Calculated properties

At the r²SCAN level, Nb4Ru in R-3m shows a square root of the Fermi-surface average of v_F² of 6.51 10⁵ m/s, an a-axis plasma energy ħω_p of 6.02 eV, a Drude plasma frequency for E ∥ b of 6.02 eV and a plasma frequency along the c axis of 5.46 eV.
At the r²SCAN level, ScNiCu in Pnma shows a shear modulus of 36 GPa and a Young's modulus E of 98 GPa.
According to r²SCAN, AgNb3O8 in Ibam has a density of 6.33 g/cm³, a formation energy with respect to competing phases of 9 meV/atom and a cohesive energy per atom of 6.29 eV/atom.
At the anisotropic Eliashberg theory in r2SCAN level, Sc5SiSe4 in I4/m shows a r2SCAN superconducting critical temperature from the anisotropic Eliashberg equations with any spin–orbit coupling (SOC) correction applied of 0.1 K.
According to r²SCAN, a (100)-oriented B-phase vanadium dioxide surface has a surface energy per unit area of 0.82 J m-2.
According to Meep, on r2SCAN+rVV10 with the gap of HSE06, RbMg4Bi3 in P4/mmm has a wire-grid extinction ratio (ER) at λ = 193 nm of 8.0 dB and a pass-axis transmittance of the wire grid at 193 nm of 26 %.
According to r2SCAN+rVV10, Hg2BeTe3 in Cc has a formation energy per atom of -0.25 eV/atom.
According to r2SCAN+rVV10, ordered Mg0.2Zn0.8S in P3m1 has a theoretical VBM–CBM gap of 2.80 eV.
At the r²SCAN level, ErNi2Ge2 in I4/mmm (remark: 4f moments left out) shows a magnetic moment of 0.00 Bohr magnetons per atom.
According to r2SCAN+U+rVV10, Fe2Mo3O12 in Pbcn has a cell volume per atom of 16.1 Å³/atom.
According to Boltzmann equation in r2SCAN+rVV10, ordered Mg0.25Cd0.75Se in P-43m has a wave-like tunneling fraction of the lattice thermal conductivity at 300 K from the Boltzmann transport equation with r2SCAN of 3.00 %, a κL anisotropy (max/min) at 300 K from the r²SCAN phonon BTE of 1.00, a smallest principal value of the lattice thermal conductivity tensor at 300 K from the Boltzmann transport equation with r²SCAN of 4.73 W/(m·K), a mean relative spectral width of the phonon modes at 300 K from Boltzmann transport theory at the r²SCAN level of 1.90 % and a direction-averaged lattice thermal conductivity κL at 300 K from dispersion-corrected r2SCAN of 4.73 W/(m·K).
At the HSE level, Ca6TeS5 in C2/m shows a highest principal lattice thermal conductivity at 300 K from the Peierls–Boltzmann equation with the HSE06 hybrid functional of 5.08 W/(m·K).
At the r²SCAN level, the (210) surface of BiNiSe in P213 shows a WF of 4.63 eV.
At the strained cells' stresses (r2SCAN+rVV10) level, Ga2SbSe4 in P4/nnc shows a longitudinal modulus used as AMSET input of 56 GPa.
According to r²SCAN, Sc3AgS in Pnma has a magnetic moment of 0.00 Bohr magnetons per atom.
According to r²SCAN, RuSb2O6 in P42/mnm has a formation energy per atom of -1.31 eV/atom.
At the r2SCAN+rVV10 level, praseodymium oxyselenide in P-3m1 (remark: 4f moments left out) shows a magnetic moment of 0.00 Bohr magnetons per atom.
At the HSE06+D3 level, InAsS3 in Cmc21 shows a theoretical VBM–CBM gap of 1.39 eV.
According to AMSET without the carriers' screening of phonons (r2SCAN's bands fitted to HSE06's, with spin-orbit coupling), Cu2In2SiS6 in C2 (temperature: 600, bands: hse06, carriers: holes, doping: 19) has an AMSET-calculated hole mobility μh at 600 K of 5 cm2/V·s, a hole drift mobility along the second-best axis at T = 600 K from AMSET of 5 cm2/V·s, a fraction of hole scattering due to polar phonons in the pure crystal at 600 K of 95 %, an inverse hole lifetime due to polar phonons in the impurity-free crystal at 600 K of 210.8 per ps, a hole mobility at p = 10¹⁹ cm⁻³ and 600 K (AMSET) of 4 cm2/V·s and an electrical conductivity σ computed with AMSET for 10¹⁹ cm⁻³ hole doping at 600 K of 6 S/cm.
According to r2SCAN+U, BaCuZnF7 in P21/c has a Λ50 (r2SCAN+U phonon BTE, 300 K) of 25.2 nm and a four-phonon contribution to the total scattering rate of heat-carrying phonons at 300 K (BTE, r2SCAN+U) of 6.7 %.
At the DD-RSH-CAM with spin-orbit coupling level, Bi3VO7 in P-1 shows a theoretical VBM–CBM gap of 4.14 eV.
At the Boltzmann equation in PBEsol level, Ga2AlN3 in Cmc21 (temperature: 300, grain: 20) shows an isotropic average of κph at T = 300 K from the Peierls-Boltzmann equation at the PBEsol level of 111.75 W/(m·K), a lattice thermal conductivity along the least conductive direction at 300 K (BTE, PBEsol) of 105.48 W/(m·K), a κL,max/κL,min at 300 K from the PBEsol phonon BTE of 1.11, a mean relative phonon linewidth at 300 K (BTE, PBEsol) of 0.35 %, an interband tunnelling share of κ_lat at 300 K (Boltzmann equation, PBEsol functional) of 0.11 % and a directionally averaged κL at 300 K for 20 nm grains from the PBEsol phonon BTE of 9.73 W/(m·K).
At the r2SCAN+rVV10 level, Tm4Bi3Te in Cmmm shows a shear modulus of 41 GPa and a Young's modulus E of 102 GPa.
At the r2SCAN+DMFT at 600 K level, NiIrO4 in Cmmm (remark: with mostly assumed scattering) shows an electronic thermal conductivity κe in the paramagnetic state at 600 K from DMFT of 6.6 W/(m·K).